DFT results

monoclinic mercury zinc antimonide HgZn3Sb8 (No. 4), (102) facet
functional: r2SCAN
surface formation energy: 0.4 J m-2

orthorhombic TlCu2SbS4 (No. 40)
functional: HSE06
cell volume per atom: 30 A^3/atom

tetragonal LiMgCoNiGe2 (No. 99)
functional: r2SCAN
net spin moment: 0.0 μB/atom

rhombohedral silver scandium selenide AgScSe2 (No. 166)
functional: r2SCAN
cell volume per atom: 22 A^3/atom

Sr2Cu(PO4)2 (C2/m)
functional: r²SCAN+U
bulk modulus B: 74 GPa

Ta2V4O9 (C2/c)
functional: r²SCAN+U with independent particles and r²SCAN+U's gap, where absorption reaches 1 per μm
remark: by direct transitions alone, 0.12 eV above the indirect gap
absorption onset (α = 1 μm⁻¹): 1.19 eV

trigonal TeO2 (tellurium(IV) oxide) (No. 164)
functional: r2SCAN
E_form: -0.5 eV/atom
expt.: TeO2 (P41212): formation enthalpy = -77.1 kcal/mol (298 K)

rhombohedral calcium tantalum nitride CaTa2N4 (No. 166)
functional: HSE06
calculated energy band gap: 1.5 eV

cubic Mn3NTe (No. 221)
functional: r2SCAN
largest local moment: 3.72 Bohr magnetons
saturation magnetisation μ_0M_s: 0.00 T
unsigned degree of spin polarisation at EF: 0.00 %
ferromagnetic stabilization energy relative to the lowest competing magnetic order: -281 meV per magnetic atom

tetragonal magnesium titanium nitride MgTiN2 (No. 122)
functional: r2SCAN
density: 3.33 g cm⁻³
energy above the convex hull of competing phases: 123 meV per atom
E_coh per atom: 5.44 eV/atom

rhombohedral V-W compound V3W (No. 166), (02-21) facet
functional: PBEsol
surface formation energy: 2.9 J m-2

tetragonal Hg-Tl-Bi compound Hg2TlBi2 (No. 139)
functional: r²SCAN+rVV10
net spin moment: 0.0 μB/atom

rhombohedral lead hafnium tin oxide Pb10Hf3Sn7O30 (No. 146)
functional: r²SCAN+rVV10 with the gap of HSE06, with independent particles
193 nm k value of the film: 1.19
index of refraction of the film at 193 nm: 2.21

monoclinic Sc17CO6N10 (No. 12)
functional: r²SCAN, from the optical spectrum
free-carrier plasma frequency ωp: 4.43 eV

Pd3Pb2Sb (P63/mmc), (10-10) surface
functional: r2SCAN
surface formation energy: 0.7 J m-2

Tl2CuAuO2 (F222)
functional: r²SCAN+U
calculated minimum direct band gap: 1.29 eV